Calculated properties

* amorphous InGaZnO4 (cooled at 3 K/ps), Ga atom (bonded to 5 O at 1.91 to 2.14 Å), defect-free, quenched sample 3: r²SCAN with semicore states (remark: such values missed their lab check; a learned potential made the glass) quadrupole interaction constant C_Q of the ⁷¹Ga nucleus -21.6 MHz
* pristine m-ZrO2(-111), ordered monolayer of the thiol C2H6S (R-SH → RS* + H*, R = ethyl, H* on a surface anion): BEEF-vdW on rev-vdW-DF2 geometries (remark: not checked against measurements; a small difference, which magnifies errors; at one density or more, protons moved, so the layer isn't quite the equation's product) reaction energy ΔEr per molecule inserted into the monolayer (from 2.25 to 4.51 molecules/nm², negative if downhill) -0.6 eV
* TiN(100) (clean surface), tricarbonyl(2,3-dimethylbutadiene)ruthenium adsorbed on a full inhibitor layer of acetylacetone (enol) (bound by Hacac → C5H7O2* + ½ H2; 3.4 per nm²), A = 1.78 nm², P = 10 Pa: transition-state theory on rev-vdW-DF2//r²SCAN+rVV10 (remark: not checked against measurements; its electronic state is in doubt; with estimated vibrations) lg θeq for molecular adsorption at 250 °C, with no reactions considered -11.3
* zinc- and zirconium-codoped wurtzite GaN, with 8.33% and 8.33% of cation sites occupied, respectively, cell and ions relaxed to zero stress, single Ga40Zn4Zr4N48 SQS cell: r²SCAN+rVV10 theoretical density 6.051 g/cc, effective polar phonon frequency perpendicular to c 535 cm-1, effective polar phonon frequency for E ∥ c 466 cm-1
* tetragonal (P42/nmc) Hf0.5Zr0.5O2 co-doped with 12.5 at.% Sc and 12.5 at.% Ta (cation basis), cell and ions relaxed to zero stress, single Hf12Zr12Sc4Ta4O64 SQS cell: r²SCAN+rVV10 V/N_cation 33.13 Å³
* 4H-SiC, H interstitial, N↑ − N↓ equivalent to 0 μB at q = +1 and 1 μB at q = 0: DFT (r2SCAN) (remark: a lower electronic state was found; one charge is never the lowest (negative U); one vibration describes it poorly; such values missed their lab check) dimensionless Huang–Rhys coupling constant S for the defect relaxing in charge state +1 from its charge 0 geometry 16, effective phonon frequency ħΩ for charge state +1 in the +1/0 configuration coordinate diagram 150 meV, effective phonon frequency ħΩ for charge state 0 in the +1/0 configuration coordinate diagram 71 meV
* hydroxylated monoclinic HfO2(-111) surface (2.3 terminal OH/nm², 2.3 bridging OH/nm²), surface O atom (bonded to 3 Hf; 3.2 Å below the surface's top heavy atom; one of 3 alike): r²SCAN ΔSCF on r²SCAN+rVV10 geometries (remark: its lab check passed, but had no case like this) vacuum-referenced O 1s core-level binding energy calibrated against one experimental peak 535.19 eV, XPS chemical shift of O 1s from the substrate component -0.01 eV, O 1s CLS in the initial-state approximation, relative to the substrate peak -0.11 eV, ΔBE_final(O 1s) vs. substrate peak 0.10 eV
* transition state for formation of Zr(SiH3)Cl3 and SiH3Cl from ZrCl4 and Si2H6 by homogeneous vapor-phase silylation, reaction path with spin multiplicity 1: ωB97X-D3(BJ) distance between the Si and Cl atoms of the bond being made 2.20 Å, MBO of the forming Si–Cl bond 0.81
* intermediate in the aqueous cleavage of the Si-H bond of Si(SiH3)2(OH)-H (a cluster model of silicon) by HF2⁻, 3 further explicit waters, etchant at 1 mol/L, associative path; at this point: adduct: B3LYP-D4/C-PCM Si–H(leaving group) distance 1.485 Å, Si–F bond distance (new bond) 1.897 Å, angle between the newly formed bond and the leaving-group bond 86 °
* IrAl (Pm-3m), off-center O on Ir's site: RPBE + defect scattering theory (remark: not checked against measurements; spin-orbit coupling would change it) residual resistivity increase per at.% of defects, dilute limit 20.6 μΩ cm per at.%
* amorphous oxide with a metal composition of In:Ga:Zn = 1:3:2, O atom (bonded to 2 Ga and 1 Zn; 3.04 Å from the defect) at an O vacancy holding two H (charge 0; as two H on metals; the missing O was bonded to 2 Ga and 1 Zn; nearest metals Ga at 1.7 Å, Zn at 2.0 Å, Ga at 2.0 Å, Ga at 3.1 Å and In at 3.4 Å): HSE06 on r²SCAN geometries (remark: such values missed their lab check; a learned potential made the glass) NQCC C_Q for ¹⁷O 5.82 MHz
* cubic diamond (C), Be at a substitutional site, N↑ − N↓ equivalent to 1 μB at q = -1 and 0 μB at q = -2: HISS + one-dimensional multiphonon theory with HSE06 coupling (remark: from an extrapolated curve; other routes probably dominate; such values missed their lab check badly, and real capture can be far faster) σp(T = 300 K) for direct multiphonon capture of a hole at a defect of charge -2 2.1e-21 cm²